Simulation summary

Calculations on trigonal tellurium (space group P3$_1$21) (+1.5% biaxial strain in the (10-10) plane) with PBEsol+D3 yield a lowest zone-center optical phonon frequency (negative if imaginary) of 62.08 1/cm. With PET-OMAD-S+D3(BJ) (machine-learned potential), we obtain for disilicon dinitride oxide (space group Cmc2$_1$) (-3.6% biaxial strain in the (010) plane, other dimensions held) a lowest zone-center optical phonon frequency (negative if imaginary) of 203.9 1/cm.